Calculated properties

BeMn$_2$Se$_2$Te in P3m1
functional: DFT-r2SCAN
remark: not the ground state
c$_{33}$: 102.8 GPa
c$_{44}$: 12.98 GPa
largest local spin magnetic moment μ$_{spin}$: 4.464 Bohr magnetons
isotropic Poisson ratio (VRH): 0.355
polycrystalline longitudinal sound velocity: 4.186 km s⁻¹
polycrystalline transverse sound velocity: 1.986 km s⁻¹

La-Y compound LaY$_4$ in Cmmm
functional: DFT-r2SCAN
calculated density: 4.814 g cm⁻³
nearest-neighbor distance averaged over all atoms: 3.419 Å
lattice parameter along the a axis: 5.571 Å
unit-cell parameter b: 17.05 Å
lattice constant c: 3.592 Å
shortest interatomic distance involving Y: 3.235 Å

potassium indium selenide KInSe in Cmcm
functional: DFT-PBEsol
bulk modulus B: 26 GPa

In$_5$AsAlP$_7$ in R3m
functional: SG4
DOS within ~0.4 eV of E$_F$: 0.152 states/eV per atom

Pd-Au-Ag compound PdAu$_4$Ag in F$\bar{4}$3m
functional: DFT-PBEsol
atomic volume: 17.9 Å3/atom

SbSe in Imm2, (010) biaxial strain, ε = -4.5%
functional: LAK
DOS within ~0.2 eV of E$_F$: 0.092 states/eV per atom

titanium gallium nitride Ti$_3$GaN$_2$ in P6$_3$/mmc, external pressure of 2.5 GPa
functional: DFT-r2SCAN
atomic volume: 11.6 Å3/atom

Cd2In3MnS8 in R-3m
functional: DFT-PBEsol
atomic volume: 21.8 Å3/atom

Ni-Ag-Cu-In compound NiAgCu$_2$In$_2$ in P3m1
functional: PET-OMat-S (machine-learned potential)
bulk modulus B: 101 GPa

In$_2$Zr$_2$Se$_3$S$_3$ in Pm, (001) biaxial strain, ε = +1%
functional: DFT-r2SCAN
distance from Se to its farthest first-shell neighbor: 2.802 Å
lattice strain perpendicular to the (001) planes: -0.370 %

BaPb2Hf3O9 in Cmmm
functional: SOGGA11-X
calculated minimum direct energy gap: 6.397 eV

Fe-Ga compound FeGa$_3$ in P4$_2$/mnm, +6.75% shear, axes [100] and [001]
functional: GLLB-SC
calculated band-gap energy: 0.66 eV

PtSi in Pmmn
functional: DFT-r2SCAN
DOS within ~0.4 eV of E$_F$: 0.236 states/eV per atom

magnesium tin arsenide MgSn$_2$As$_2$ in Cmc2$_1$, uniaxial strain ε = +1% along [100]
functional: DFT-PBEsol
distance from As to its farthest first-shell neighbor: 3.092 Å
average strain perpendicular to the loading direction: -0.468 %

MgSc2SnO6 in R3
functional: DFT-r2SCAN
c$_{33}$: 253.6 GPa
c$_{44}$: 84.73 GPa
isotropic Poisson ratio (VRH): 0.290
polycrystalline longitudinal sound velocity: 7.750 km s⁻¹
polycrystalline transverse sound velocity: 4.212 km s⁻¹
elastic Debye temperature θ$_D$: 619.0 K

hafnium iron platinum silicide HfFePtSi$_2$ in I$\bar{4}$m2
functional: DFT-r2SCAN
bulk modulus B: 209 GPa

SiH3Cl in Cmc21
functional: HSE06+D3
conduction-band effective mass: 0.71 m_0

Y$_3$SbO$_6$ in R$\bar{3}$
functional: DFT-r2SCAN
calculated minimum direct energy gap: 2.457 eV

barium strontium gold oxide Ba$_3$SrAu$_2$O in C2/m, uniaxial strain ε = -0.5% along [010]
functional: DFT-r2SCAN
lattice parameter along the a axis: 7.307 Å
unit-cell parameter b: 16.82 Å
lattice constant c: 4.990 Å
calculated density: 6.740 g cm⁻³
nearest-neighbor distance averaged over all atoms: 2.872 Å
shortest Sr–X distance (X in the first shell): 2.495 Å

InB$_7$P$_6$As$_2$ in P3m1, (0001) biaxial strain, ε = -1.6%
functional: DFT (LDA)
calculated band-gap energy: 0.00 eV

Nb-Mo compound Nb$_5$Mo in P$\bar{3}$m1
functional: DFT-PBEsol
bulk modulus B: 196 GPa

Pd-Pt-Fe compound Pd$_3$Pt$_2$Fe$_3$ in R$\bar{3}$m, with the lattice vectors of Co$_3$Pt$_2$Fe$_3$
functional: DFT-HSE06
magnetization M: 1.43 μB/atom

V-Mo-Pd compound VMoPd$_8$ in P4/m
functional: HSEsol
DOS within ~0.2 eV of E$_F$: 0.514 states/eV per atom

gold indium oxide AuInO$_2$ in P6$_3$/mmc, with the lattice vectors of AuBiO$_2$
functional: DFT-PBEsol
DOS within ~0.2 eV of E$_F$: 0.356 states/eV per atom